1. PbSi$_{3}$C$_{2}$Ge$_{2}$ (space group Pm): SevenNet-l3i5 (machine-learned potential) (remark: doubtful: it relaxed to a cell whose proportions differ from the given one's by over 8%) volume per atom 17.6 A^3/atom